Simulation summary

According to HSE06, RuPd₂Te₂ (Ibam) has a calculated energy gap including spin-orbit interaction of 0.00 eV. According to r²SCAN, PtMg₂Ca (Cmcm) has a bare Drude plasma energy of 5.01 eV, a minimum unscreened ħω_p over polarizations of 4.30 eV, a lowest bulk plasmon energy of 8.86 eV, a plasmonic FOM (−Re ε/Im ε) at 633 nm of 1.0, an absorptance averaged over the solar spectrum in the opaque limit of 31 % and a T_lum (film thickness 10 nm) of 39 %. At the r2SCAN+rVV10 level, MnPS₄ (C2/m) shows a net magnetization of 0.00 Bohr magnetons per atom. According to r2SCAN+rVV10, AlBiSe₂ (C2/c) has a C46 of -7.2 GPa. According to r²SCAN, Al₂NiMn (P4/mmm) has a bare Drude plasma energy of 6.18 eV, a minimum unscreened ħω_p over polarizations of 5.66 eV, a lowest bulk plasmon energy of 18.28 eV, an absorptance averaged over the solar spectrum in the opaque limit of 44 %, a T_lum (film thickness 10 nm) of 30 % and an energy width ΔE of the hyperbolic window of 0.00 eV. At the r2SCAN+U level, CaV₄O₂₀P₄ (P1̄) shows a distance to the convex hull of 81 meV atom⁻¹ and a theoretical density of 3.38 g cm⁻³. According to r²SCAN, Pd₈Ge₂Bi (C2/m) has a plasma energy of 4.67 eV, a r.m.s. Fermi speed of 5.91 ×10⁵ m/s, a product of resistivity and mean free path of 14.1 ×10⁻¹⁶ Ω m², a ħω_p,min of 4.01 eV, a maximum plasma frequency of 5.03 eV and a ρ × λ (best axis) of 12.4 ×10⁻¹⁶ Ω m². According to r2SCAN+U, MnBe₂Cl₆ (C2/c) has a ⟨V_Bader⟩(Be) of 1.8 Å^3, a ⟨V_Bader⟩(Mn) of 13.8 Å^3 and a ⟨V_Bader⟩(Cl) of 32.0 Å^3.